According to rev-vdW-DF2//r2SCAN+rVV10, the reaction [C4H9S]* + SiH3(NSi2H6) → NSi2H6* + [C4H9S]SiH3 at a full inhibitor layer of butanethiol (bound by BuSH → C4H9S* + ½ H2; 6.1 per nm²), less one molecule per cell, on clean Cu(111) (1.48 nm² surface unit cell) (remark: not checked against measurements; other bonds change too) has a reaction energy (from the separated reactants to the separated products) of 1.83 eV.

At the r2SCAN+rVV10 level, (diisopropylamino)silane adsorbed on a full inhibitor layer of butanethiol (bound by BuSH → C4H9S* + ½ H2; 6.1 per nm²), less one molecule per cell, on clean W(110) (1.48 nm² surface unit cell) (remark: not checked against measurements; the reference layer relaxed to a lower form) shows a molecular adsorption energy (negative if bound) of -0.49 eV.

At the rev-vdW-DF2//r2SCAN+rVV10 level, dimethylbis(methylcyclopentadienyl)hafnium adsorbed on a full inhibitor layer of acetylacetone (enol) (bound by Hacac + OH* → C5H7O2* + H2O; 3.3 per nm²), less one molecule per cell, on amorphous HfO2 with 6.7 OH per 100 Å² of surface (1.19 nm² surface unit cell) (remark: not checked against measurements; one patch of a glass that a learned potential made) shows a molecular adsorption energy (negative if bound) of -0.63 eV.

According to transition-state theory on optB88-vdW//r2SCAN+rVV10, the reaction [C6H6N]* + Ru(cymene)(chd) → [C6H6N]Ru(cymene)* + chd (Ru(cymene)(chd) = (1,3-cyclohexadiene)(p-cymene)ruthenium) at a full inhibitor layer of aniline (bound by aniline → C6H6N* + ½ H2; 4.5 per nm²), less one molecule per cell, on bare TiN(100) (1.78 nm² cell, gas at 10 Pa) (remark: not checked against measurements; a spectator ligand has slipped on or left its metal; an unconfirmed saddle; its electronic state is in doubt; with estimated vibrations) has a log10 of the net rate per site in s⁻¹, ignoring competing reactions (150 °C) of -20.5, a log10 of the net rate per site in s⁻¹, ignoring competing reactions (250 °C) of -17.0 and a log10 of the net rate per site in s⁻¹, ignoring competing reactions (350 °C) of -14.6.

According to transition-state theory on rev-vdW-DF2//r2SCAN+rVV10, tricarbonyl(trimethylenemethane)ruthenium adsorbed on a full inhibitor layer of (dimethylamino)trimethylsilane (bound by SiMe3(NMe2) → SiC3H9* + C2H6N*; 1.1 per nm²), less one molecule per cell, on Ru(0001) with a (2×2) overlayer of 0.25 ML O in hcp hollow sites (1.76 nm² supercell, gas pressure 10 Pa) (remark: not checked against measurements; with estimated vibrations) has a log10 of the equilibrium fractional coverage by the intact molecule, ignoring reactions (250 °C) of 0.0.

At the transition-state theory on r2SCAN+rVV10 level, the reaction O-[C3H9Si]* + GaCl3 → O-GaCl2* + [C3H9Si]Cl at a full inhibitor layer of (dimethylamino)trimethylsilane (bound by SiMe3(NMe2) + H* → SiC3H9* + C2H7N; 2.8 per nm²) on amorphous SiO2 with 4.1 OH per 100 Å² of surface (1.45 nm² supercell, gas pressure 10 Pa) (remark: not checked against measurements; one patch of a glass that a learned potential made; the slab has a lower form; with estimated vibrations) shows a log10 of the prefactor of the reaction from the adsorbed state in s⁻¹ (250 °C) of 13.1 and a log10 of the rate constant of the reaction from the adsorbed state in s⁻¹ (250 °C) of -2.0.

At the transition-state theory on r2SCAN+rVV10 level, the reaction Ru(tmm)(CO)3 → Ru(tmm)(CO)2* + CO (Ru(tmm)(CO)3 = tricarbonyl(trimethylenemethane)ruthenium) at a full inhibitor layer of ethanol (bound by EtOH + OH* → C2H5O* + H2O; 3.4 per nm²), less one molecule per cell, on amorphous MoO3 surface bearing 4.1 OH groups per square nanometer, a model of the native oxide on Mo metal (1.46 nm² supercell, gas pressure 10 Pa) (remark: not checked against measurements; from a constrained structure, not a true saddle; one patch of a glass that a learned potential made; with estimated vibrations) shows a log10 of the net rate per site in s⁻¹, ignoring competing reactions (150 °C) of -11.7, a log10 of the net rate per site in s⁻¹, ignoring competing reactions (250 °C) of -9.4 and a log10 of the net rate per site in s⁻¹, ignoring competing reactions (350 °C) of -7.8.